The Ti_V defect in rhombohedral Zr2V3Cr (space group R-3m, No. 166) (1 out of 12) was studied in r²SCAN, where its cell length a equals 5.373 Å, its c equals 11.68 Å, its mean dopant–neighbour distance over the 12 closest atoms equals 2.849 Å and its ΔV/V (per-atom volumes) equals 0.904 %.

orthorhombic Ni3CN (space group Cmcm, No. 63) was studied in SevenNet-0 (machine-learned potential), where its G_Hill equals 19.87 GPa, its aggregate Young's modulus Y (VRH) equals 58.12 GPa, its ω_max(Γ) of the simulation cell equals 425.2 1/cm, its Voigt-Reuss-Hill Poisson ratio ν_VRH equals 0.462, its isotropic aggregate V_P equals 6.113 km s⁻¹ and its shear sound speed (polycrystalline) equals 1.618 km s⁻¹.

A (010) film of Ti2GaGe3 (thickness ≈ 11 Å, indices referred to the ordered cell, Zr substituted for the outermost Ti) was studied in r²SCAN, where its work function φ equals 4.35 eV.

trigonal ZrNbCAs (space group P-3m1, No. 164) was studied in PBEsol, where its volume equals 14.9 Å³ per atom.

Within WC, a (11-20) slab of hexagonal TiVMo2N4 (space group P-6m2, No. 187) (4.2 Å thick) is found to have a work function φ of 3.64 eV.

A (001) film of Co5Ni2 (thickness ≈ 11 Å, indexed as {210} in the underlying cubic cell, Fe substituted for the outermost Co) was studied in r²SCAN, where its DOS near E_F (about ±0.2 eV) equals 0.834 states/eV per atom, its degree of spin polarisation around E_F equals -64.08 % and its maximum site-projected spin moment equals 3.263 μ_B.

Within r²SCAN, the Cd_Al defect in chalcopyrite AgAlTe2 (1 out of 8) is found to have a substitutional energy of 0.99 eV.

The Pt_Ag defect (site 2 of 4) in trigonal Ag7Cu2 (space group P-3m1, No. 164) (1 out of 28) was studied in r2SCAN+SOC (remark: doubtful: it includes the strain energy of another functional's geometry), where its substitutional energy equals -0.40 eV.